bare CoSi2(111), ending in a Si-Co-Si trilayer, surface Co atom (bonded to 7 Si, and to Ni of the adsorbate; 0.5 Å below the adsorbate-free surface's top heavy atom) beside intact adsorbed NiCp2, coverage 0.91 per nm² | PBEsol ΔSCF on r2SCAN+rVV10 geometries (remark: its lab check passed, but had no case like this; partly dissociated, with a bond stretched by over 18%) | core-level Co 2p3/2 binding-energy shift (relative to the substrate's own line): -0.27 eV
adsorbate-free Co(0001), surface Co atom (bonded to 9 Co, and to Cl and In of the adsorbate; 0.1 Å above the adsorbate-free surface's top heavy atom) beside reacted InCl3 (split into In (on Co) and 3 × Cl (on Co)), coverage 1.19 × 10¹⁴ cm⁻² | RPBE ΔSCF on r2SCAN+rVV10 geometries (remark: its lab check passed, but had no case like this; other products may be lower; about the mean of a spin-split line) | core-level Co 2p3/2 binding-energy shift (relative to the substrate's own line): -0.21 eV